{"formula": "gas-phase dissociative ionization e⁻ + SbH2(NEt2) → SbH2 + NEt2⁺ (rearranged) + 2 e⁻", "xc": "CCSD(T)//ωB97X-D3(BJ)", "remark": "not checked against measurements", "thermochemical threshold Eth(0 K) [eV]": 7.15}
{"formula": "surface reaction Rh(acac)3(ads) → Rh(acac)2(ads) + acac(ads) on Rh(211) at an initial B coverage of 11.2 nm⁻²", "case": "1.78 nm² cell, acac: acetylacetonate", "xc": "rev-vdW-DF2", "remark": "DFT didn't follow the whole path", "dTS(Rh-O), breaking bond [Å]": 2.23, "abs(ν_imag) at the TS, rigid slab [cm⁻¹]": 114, "net charge on the adsorbate at the saddle point (Bader partitioning) [e]": -0.81, "zero-point energy contribution to the forward activation barrier [eV]": -0.12}
{"formula": "Ga substituted for one N atom 4.3 Å below the TiN(100) surface", "xc": "rev-vdW-DF2", "signed vertical distance of Ga above the clean slab's top atoms [Å]": -4.22, "Ga displacement from the ideal lattice site [Å]": 0.08, "d_min(Ga–Ti) [Å]": 2.29, "Bader charge on Ga [e]": -0.90, "maximum host-atom displacement [Å]": 0.30}
{"formula": "aqueous-phase Si–H bond rupture in the hydrogen-rich nitride or polysilazane model SiH(NH2)2–H induced by HF2⁻", "case": "3 additional explicit water molecules, 1 M etchant, associative mechanism", "xc": "r2SCAN-D4/SMD//B3LYP-D4", "remark": "this method missed its lab check; probably overstates the barrier, as another protonated group would leave first", "overall free-energy barrier ΔG‡ (25 °C, largest climb from the reactants or any earlier minimum) [kJ mol⁻¹]": 83.1, "log₁₀(k_TST/s⁻¹) per bond (25 °C, [etchant] = 1 M)": -1.8}
{"formula": "CoSi", "sg": "P213", "case": "cleavage fracture on (110) planes, B20-type, cleaved between planes 0.39 Å apart, both surfaces Si terminated", "xc": "PBEsol on rescaled r2SCAN geometries", "remark": "not checked against measurements; may be of another magnetic state", "relaxed work of separation W_sep in the 1×1 surface cell (both surfaces combined) [J/m2]": 4.78, "unrelaxed cleavage energy (total for both faces) [J/m2]": 4.98, "critical stress σc for rigid cleavage, estimated at the r²SCAN peak-stress opening [GPa]": 38.6}
{"formula": "the reaction AlClI2* → AlClI* + I* on Al-terminated Ni2Al3(10-11)", "xc": "optB88-vdW//rev-vdW-DF2", "remark": "this method puts whole depositions too far uphill", "reaction energy relative to isolated adsorbed species, without coadsorbate interactions [eV]": -0.06}
{"formula": "Si-I", "case": "Pt–C complex (Pt_Si–C_i), total magnetic moment 0 μB for q = 0 and 1 μB for q = -1, metastable configuration at q = 0", "xc": "DD-r2SCAN", "remark": "the same atoms are lower as another defect", "mass-weighted displacement ΔQ between charge states 0 and -1 [amu^½ Å]": 3.52, "largest atomic displacement between the 0 and -1 charge states [Å]": 0.21}
{"formula": "interstitial N atom beneath the Pt(111) surface", "case": "least tightly bound of 5 adsorbed N per cell (10.6 per nm²), incorporated at its most favorable site 2.15 to 4.3 Å into the slab, with the others kept on the surface", "xc": "rev-vdW-DF2", "remark": "this method missed its lab check on pure metals; reference state: metastable, as a structure with two adatoms bonded lies lower", "relative energy (on-surface nitrogen taken as zero) [eV]": -0.43}
{"formula": "attack of water on Si(OH)3-OSn(OH)3 (a cluster representing tin silicate) that breaks the Si–O bond in aqueous solution", "case": "model with 3 extra explicit waters, reacting associatively in pure water", "xc": "ωB97M-V/C-PCM//B3LYP-D4", "remark": "this method missed its lab check; in ωB97M-V/SMD it lies below a neighboring minimum, so is no barrier from that side; includes the metal's uptake of water; the metal may hold too few waters; forms with a further bridge, which can be much lower, were left out", "Gibbs free energy of the first transition state (Si-O bond formation) relative to the separated reactants at 25 °C [kJ mol⁻¹]": 12.8}
{"formula": "the reaction CH3OH* → CH3* + OH* on Mo(110) precovered with 8.9 Cl per nm²", "case": "1.12 nm² cell", "xc": "harmonic transition-state theory on rev-vdW-DF2", "remark": "this method missed its lab check on clean surfaces' barriers; the layer rearranges into a higher form than its reference, and a lower one may exist", "log10(k1/s⁻¹), forward step, T = 200 °C": -4.9, "log10(k1/s⁻¹), forward step, T = 300 °C": -2.1, "log10(k1/s⁻¹), forward step, T = 400 °C": -0.1, "log10 of the reverse reaction rate per site in s⁻¹ at unit coverages and 300 °C": -2.2, "log10 of the reactive uptake coefficient at 300 °C, excluding site blocking by the layer": -15.0}
{"formula": "neutral loss of NH2 on electron ionization of gaseous Nb(NH2)5 (products: Nb(NH2)4⁺ + NH2 + 2 e⁻)", "xc": "CCSD(T)//ωB97X-D3(BJ)", "remark": "not checked against measurements", "thermochemical threshold Eth(0 K) [eV]": 8.50}
{"formula": "As2Se3 in non-crystalline form", "case": "reaction As-Se + HCl → As-Cl + H-Se of one molecule with one As-Se bond, one site selected for a low-lying transition state and product, d(As–Se) = 2.43 Å, ∠As–Se–As = 88°, attacked As with 3 Se neighbors, leaving Se with 2 As", "xc": "r2SCAN+rVV10", "remark": "barely checked against measurements; a learned potential made the glass; probably about 0.2 eV too low, to judge by coupled cluster on molecules; the highest of 2 saddles; a higher saddle may lie on the way", "ETS (vs. free gas + empty glass) [eV]": 0.44, "barrier height from the molecule's lowest-energy configuration adjacent to the bond [eV]": 0.50}
{"formula": "wurtzite AlN", "sg": "P63mc", "case": "Ca on Al's site, charge +1, spin 1, about Cs symmetry, nucleus: N with 3 Al at 1.91 to 1.94 Å and 1 Ca at 2.23 Å, with the most spin, mean of 2 alike", "xc": "HSE06 hybrid DFT", "local p-channel spin population (PAW-sphere projection) [electrons]": 0.493}
{"formula": "gas-phase ligand transfer Co(acac)2 + SiCl4 -> Co(acac)Cl + SiCl3OC(CH3)(CHC(CH3)(O))", "case": "acac: acetylacetonate", "xc": "r2SCAN-D4//ωB97X-D3(BJ)", "remark": "not checked against measurements", "ΔrH(298 K) [kJ mol⁻¹]": 56.5}
{"formula": "β-N4Si3", "case": "Mg–H complex (Mg_Si–H_i), total magnetic moment 1 μB for q = 0 and 0 μB for q = -1, metastable configuration at q = -1", "xc": "r2SCAN meta-GGA", "remark": "this method missed its lab check", "trap level Et − Ev (0/-) [eV]": 0.40, "trap depth Ec − Et (0/-) [eV]": 4.59}
{"formula": "IrAl", "sg": "Pm-3m", "case": "Fe migration by the vacancy mechanism, on Al's site, paired with a vacancy of Al", "xc": "r2SCAN meta-GGA", "remark": "this method missed its lab check; the ideal crystal is unstable in this method", "extrinsic diffusion activation energy (fixed vacancy concentration) [eV]": 2.83}
{"formula": "beta-Ga2O3", "sg": "C2/m", "case": "Ti-on-Ga substitution (Ti_Ga), charge 0, spin 1/2, on the Ga site with 6 O at a mean 2.00 Å, about Cs symmetry, nucleus: Ga with 4 O at 1.83 to 1.86 Å, 3.45 Å from the atom with the most spin, mean of 2 alike", "xc": "r2SCAN on HSE06 geometries", "CQ(⁶⁹Ga) [MHz]": 14.4, "∫(ρ↑ − ρ↓) dV over the atom's Voronoi cell [electrons]": 0.000}
{"formula": "reaction Al(Me-amd)(CH3)* → Al(CH3)* + Me-amd* on NiAl(100)", "case": "Me-amd: N,N'-dimethylacetamidinate", "xc": "non-spin-polarized r2SCAN+rVV10//rev-vdW-DF2 in VASP", "remark": "the same calculation in rev-vdW-DF2 missed its lab check; these minima needn't be the lowest", "forward barrier height from the neighboring reactant-side minimum to the saddle point [eV]": 0.020, "activation energy for the back reaction from the local minimum just after the saddle point [eV]": 1.076}
{"formula": "SiHBr2(ads) → SiBr2(ads) + H(ads) on the W(110) surface", "xc": "RPBE//rev-vdW-DF2", "remark": "a reactant or product has no intact minimum; further bonds break past the saddle", "transition-state energy relative to the adsorbed reactant [eV]": 0.12}
{"formula": "α-cristobalite SiO2(101) surface with 4.9 single silanol groups/nm²", "case": "reaction O-SiH3* + MeNH2 → O-SiH2(NHMe)* + H2 (co-reactant's ligand exchange; following O-H* + SiH3(NiPr2) → O-SiH3* + HNiPr2; the grafted Si is bonded to one O of the surface), in-plane supercell area of 1.63 nm²", "xc": "HSE06-D3(BJ)//r2SCAN+rVV10 with a ωB97M-V cluster correction", "remark": "not checked against measurements", "reactant Ead (negative for exothermic adsorption) [eV]": -0.87, "reaction energy from separated reactants to separated products [eV]": -0.80, "pre-desorption reaction energy E_rxn (vs. separated reactants) [eV]": -0.85, "energy of desorption of the volatile reaction product [eV]": 0.06}
{"formula": "AlAs (F-43m) at 6.25% Be occupancy of the Al site (1.4×10²¹ Be atoms per cm³)", "case": "non-SOC calculation, ordered array of neutral impurities, host at its undoped r2SCAN lattice constants", "xc": "TASK on r2SCAN geometries", "remark": "not checked against measurements", "Fermi level depth below the valence band maximum (undoped host, rigid-band approximation, same hole concentration) [eV]": 0.232, "g(EF) of the undoped host in the rigid-band model at equal hole concentration [per eV per cm³]": 8.8e+21}
{"formula": "CaF2", "sg": "Fm-3m", "case": "Se-on-F substitution (Se_F)", "xc": "HSE06 hybrid DFT", "remark": "the host's gap may be too narrow; not checked against measurements", "trap level Et − Ev (3+/+) [eV]": 3.02, "trap depth Ec − Et (3+/+) [eV]": 6.42, "trap level Et − Ev (+/0) [eV]": 4.26, "trap depth Ec − Et (+/0) [eV]": 5.18, "trap level Et − Ev (0/-) [eV]": 5.09, "trap depth Ec − Et (0/-) [eV]": 4.36}
{"formula": "amorphous oxide of In and Ga in the atomic ratio 1:5", "case": "O atom (neighbours Ga at 1.78 Å (which has 4 O), Ga at 1.78 Å (4 O)), pristine structure from quench run 6, 1 eV line broadening, absolute energy scale set by the measured peak of ZnO", "xc": "r2SCAN with half a core hole", "remark": "not checked against measurements; a learned potential made the glass", "cross section at the 1st of 3 maxima in the O K-edge NEXAFS spectrum [Mb]": 0.78, "O K-edge XAS intensity at the top of peak 2 of 3 (as a cross section) [Mb]": 0.95, "O K-edge absorption cross section at the 3rd of 3 peaks [Mb]": 1.17}
{"formula": "3R-MoS2", "sg": "R3m", "case": "Bi on S's site, on the 3a site with 3 Mo neighbours at a mean 2.40 Å", "xc": "HSE06 + a hydrogenic model with r2SCAN's band mass", "remark": "not converged with the cell's size; spin-orbit coupling matters here, and is left out; not checked against measurements", "trap level Et − Ev (0/-) [eV]": 0.08, "trap depth Ec − Et (0/-) [eV]": 1.21}